Crystal & Symmetry & System & Method & Remark & Result \\
\hline
(100)-oriented double perovskite barium indium niobate surface & - & outermost layer InNbO4, subsurface O, from the bulk band edges & hybrid DFT (HSE06) & - & ionization potential 6.86 eV \\
(110)-oriented PtGaCrO6 surface & P4_2nm, No. 102 & outermost layer 3 O, subsurface Pt2Ga2Cr2O6 & DFT (r2SCAN) & - & tensile surface stress averaged over directions 1.7 N/m \\
(001)-oriented beta-magnesium molybdate surface & C2/m, No. 12 & outermost layer 2 O, subsurface Mg (out of MgO) and 2 O, from the bulk band edges & DFT (r2SCAN) & - & ionization potential 7.91 eV \\
wurtzite GaN & P63mc & B on Ga's site next to a vacancy of Ga & hybrid DFT (HSE06) & B_Ga–v_Ga(+2) can rearrange into a lower defect; the host may rearrange around B_Ga–v_Ga(+2); B_Ga–v_Ga can rearrange into a lower defect & binding energy (positive if they attract) (Fermi level at the valence band's top) 0.71 eV \\
sodium monophosphide & P2_12_12_1, No. 19 & Na vacancy (V_Na), lattice site 4a (0.16 0.33 0.78), growth environment most favourable for its incorporation & r2SCAN with HSE06 band edges & - & formation energy with Fermi level in mid gap 0.35 eV \\
(100)-oriented Ca5Zn4 surface & C2/m, No. 12 & outermost layer Ca, subsurface Ca and Zn & DFT (r2SCAN) & - & surface energy 0.56 J/m² \\
Bi4As3S & Pm & (100) surface, ending in As over S and, on the other side, ending in 2 Bi over 2 As & r2SCAN+rVV10 & - & mean surface energy 0.41 J/m²; mean tensile surface stress averaged over directions 1.6 N/m \\
Ni3Pt & Pmmm & (110) surface, ending in Ni3Pt over Ni3Pt & DFT (r2SCAN) & - & moment within spheres of topmost atoms (Ni) 0.95 μB; moment within spheres of topmost atoms (Pt) 0.31 μB \\
hexagonal WSi2 & P6222 & (10-11) surface, ending in 2 Si over Si and, on the other side, ending in Si over WSi & DFT (r2SCAN) & - & mean surface energy 2.00 J/m²; mean tensile surface stress averaged over directions 3.3 N/m \\
Cu2HgSiSe3S & Cm & Se on S's site, in the growth that favours it most & r2SCAN with HSE06 band edges & Its formation energy is below zero at every Fermi level, so either the crystal takes up this defect in bulk, or a competing phase that would limit it isn't listed & formation energy with Fermi level in mid gap -0.11 eV \\
weberite-type Y3TaO7 & C222_1, No. 20 & Zr-for-Y substitution (Zr_Y), Wyckoff position 8c at (0.23, 0.27, 0.26), growth conditions giving the defect its lowest formation energy & r2SCAN with HSE06 band edges & further charges may be stable & formation energy with Fermi level at valence band top (charge +1) -3.46 eV \\
CoSi2 & Fm-3m & B migration by the interstitial mechanism, fluorite-type & DFT (r2SCAN) & The final single points moved r2SCAN's barrier by -0.30 eV, so it depends on the k-points, or on which electronic state a run finds; In r2SCAN a form with the displaced host atom further from the guest, or the host further rearranged, lies up to 0.7 eV below the lowest compact form & migration barrier (in all three dimensions) 1.78 eV \\
(101)-oriented ScMg2Rh surface & I4/mmm, No. 139 & outermost layer a half-occupied layer of Mg, subsurface Sc & DFT (r2SCAN) & - & work function 3.45 eV \\
Y3Al5O12 & - & B migration by the interstitial mechanism, garnet, charge +3 & RPA+ on HSE06's orbitals & this method missed its lab check & migration barrier (in all three dimensions) 1.30 eV \\
(110)-oriented Ag2MgGaF7 surface & Imma, No. 74 & outermost layer a half-occupied layer of F, subsurface F and F, from the bulk band edges & DFT (r2SCAN) & - & ionization potential 6.78 eV \\
(10-14)-oriented ilmenite CoMnO3 surface & - & outermost layer O, subsurface 2 O & r2SCAN+U & - & surface energy 1.34 J/m² \\
Pb4Zr3TiO12 & I4mm & Pb migration by the vacancy mechanism, charge: 2, path: the easiest & r2SCAN on a learned potential's paths & - & migration barrier 2.89 eV \\
4M-yttrium fluoroselenide & - & Eu-for-Y substitution (Eu_Y), site multiplicity 2, Wyckoff letter e, coordinates 0.54 0.25 0.37 & r2SCAN with HSE06 band edges & - & zero phonon line (electron capture at charge 0) 1.74 eV; relaxation energy (electron capture at charge 0) 0.36 eV; mean phonon energy (electron capture at charge 0) 24 meV; lower bound on the Huang Rhys factor (electron capture at charge 0) 15.4; classical barrier to nonradiative capture (electron capture at charge 0) 1.31 eV; emission peak if radiative (electron capture at charge 0) 1.38 eV \\
ilmenite-type TiSnO3 & R-3 & Sn on Ti's site, in the growth that favours it most & r2SCAN+rVV10 with HSE06 band edges & - & formation energy with Fermi level in mid gap 0.66 eV \\
NbS3 & P21/c & - & r2SCAN+rVV10 with HSE06 band edges & - & p type limit above valence band 0.18 eV; n type limit below conduction band -0.79 eV \\
diamond (carbon) & - & Mg–Be complex (Mg_C–Be_C) & hybrid DFT (HSE06) & - & net spin moment (charge +1) 1 μB; net spin moment (charge 0) 2 μB; net spin moment (charge -1) 1 μB; net spin moment (charge -2) 0 μB \\
(011)-oriented Y3Mg2Ir2PdZn surface & Amm2, No. 38 & outermost layer a half-occupied layer of Mg, subsurface YMgPd & DFT (r2SCAN) & - & work function 3.35 eV \\
(0001)-oriented SrNi(SeO4)2 surface & R-3, No. 148 & outermost layer a half-occupied layer of Sr, subsurface O & r2SCAN+U & - & calculated gap at face 3.61 eV \\
(10-11)-oriented calcite-type iron borate surface & R-3c, No. 167 & outermost layer a half-occupied layer of Fe, subsurface O, from the bulk band edges & hybrid DFT (HSE06) & - & electron affinity 5.16 eV \\